First-principles data

With HSE06, we obtain for a F-for-O substitution next to a C-for-Si substitution (FO–CSi) in α-quartz silicon dioxide (P3_221) (net spin 1 μB at charge 0 and 0 μB at charge -1, in a metastable form at charge -1) (remark: it has rearranged away from the named sites; such values missed their lab check) a lattice relaxation energy in charge state 0, starting from the relaxed structure of charge state -1 of 1.99 eV, a Huang–Rhys S of the final charge state 0 after a vertical transition at the geometry of charge state -1 of 38, a ħΩ (charge 0, 0/-1 configuration coordinate) of 46 meV, a lattice relaxation energy in charge state -1, starting from the relaxed structure of charge state 0 of 1.86 eV, a Huang–Rhys S of the final charge state -1 after a vertical transition at the geometry of charge state 0 of 32 and a ħΩ (charge -1, 0/-1 configuration coordinate) of 52 meV.